Simulation summary

low-density amorphous SiO2 network, one CH4 molecule, single-cell bottleneck in a ring containing 8 silicon and 8 oxygen atoms, center-to-nearest-atom distance 2.62 Å in the pristine glass, closest approach 2.31 Å between H and O, evaluated at the transition state
functional: r2SCAN+rVV10
remark: the glass is a bond-switching model
13th highest harmonic frequency from the guest-only partial Hessian: 140 cm-1